BN (F-43m), interstitial K by DD-RSH-CAM => K–B nearest-neighbour bond length for charge +1 1.59 Å